Calculated properties

oxygen vacancy in low-density amorphous InGaZnO4 (5.53 g/cm³) (site-averaged, Fermi level at the conduction band minimum (n-type limit), ½O2 reference) was studied in DD-PBE0 (remark: a learned potential made the glass; not checked against measurements), where its formation energy of the defect in the +2 charge state equals 4.53 eV.
Within r²SCAN+rVV10, C2H4 adsorbed at the bare (-111) face of monoclinic HfO2 (not dissociated, surface concentration 0.76E14 cm-2) is found to have a length of the shortest adsorbate-to-surface C-Hf bond of 2.90 angstrom, a largest C-C bond length change upon adsorption of 0.009 angstrom and a largest Δr(C–H) upon adsorption of 0.003 angstrom.